First-principles data

* (100) Cu2 In1 Pd2 Sn1 surface in I4mm, 5.6 Å film: r2SCAN meta-GGA vacuum work function 4.36 eV
* (100) Ge1 Si5 V1 W2 surface in Fmm2, 6.8 Å film: r2SCAN meta-GGA (remark: doubtful) vacuum work function 4.16 eV
* (100) Ba2 Ga1 Se1 surface in Cmcm, 9.4 Å film: DFT (PBEsol) vacuum work function 2.18 eV
* Fe2 Ge1, (110) slab, about 11 Å thick: BEEF-vdW vacuum work function 4.75 eV
* B1 Co2 Fe1, (010) slab, about 10 Å thick, with Ni for the outermost Co: DFT (PBEsol) vacuum work function 4.56 eV
* (10-10) Cu2 Hf3 Pt1 Zn3 surface in P-62m, 11.8 Å film: DFT (PBEsol) vacuum work function 3.91 eV
* (001) Ag8 Sn1 surface in I4/mmm, 8.1 Å film: r²SCAN+SOC (remark: doubtful) vacuum work function 4.36 eV
* (100) Sb2 Ti1 Zr1 surface in P2$_{1}$, 11.0 Å film: r²SCAN+SOC vacuum work function 4.06 eV
* (010) In2 La3 surface in Immm, 3.7 Å film: r2SCAN meta-GGA vacuum work function 3.87 eV
* (100) B19 MoRh surface in Pmma, 11.0 Å film: HSE06 hybrid DFT vacuum work function 4.59 eV
* (10-10) Li1 Na1 Nb2 Se4 surface in P-3m1, 15.1 Å film: r2SCAN meta-GGA vacuum work function 4.46 eV
* (0001) Al1 Cu2 Ni3 surface in P-3m1, 6.2 Å film: BEEF-vdW vacuum work function 5.12 eV
* (10-11) Cu2 Ni3 surface in R-3m, 8.5 Å film: r2SCAN meta-GGA vacuum work function 4.56 eV
* Mg2PtAg3O6, (010) film, about 14 Å thick ({11-20} on the underlying hexagonal axes): r2SCAN meta-GGA vacuum work function 4.99 eV
* Pt1 Se4 Sn1, Al$_\text{Sn}$ defect in a sheet, 16.7% Al: DFT (PBEsol) (remark: doubtful) vacuum work function 5.67 eV
* (110) Ca1 Cu1 Ga1 La1 surface in F-43m, 12.8 Å film: rMS-RPBEl vacuum work function 2.87 eV
* RuRhCoAl in P3m1, (11-20) surface, 6.8 Å film: HSE06 hybrid DFT vacuum work function 4.30 eV
* Sc2ZnN in Cmcm, (001) surface, 13.3 Å film: GAM vacuum work function 3.45 eV
* (100) Co2 Pt1 surface in C2/m, 11.6 Å film: DFT (PBEsol) vacuum work function 4.84 eV
* (001) Nb1 O4 V1 surface in C2/m, 18.7 Å film: AM05 vacuum work function 3.78 eV
* Ba2CoN2 in I4/mmm, (001) surface, 6.3 Å film: PBEsol+SOC vacuum work function 1.42 eV
* Ta5Mo in P4/mmm, (110) surface, 6.9 Å film: DFT (PBEsol) vacuum work function 4.78 eV
* (110) Co1 Hf1 Mo1 Ti1 surface in F-43m, 6.6 Å film: MS-B86bl vacuum work function 4.27 eV
* (100) Ag1 Mn1 Sn1 Te3 surface in P2$_{1}$/m, 15.1 Å film: r2SCAN meta-GGA vacuum work function 4.65 eV